Calculated properties

The (010) surface of N3NbTiZr (space group No. 44) (8.9 Å thin film) was studied in PBEsol, where its WF equals 2.75 eV.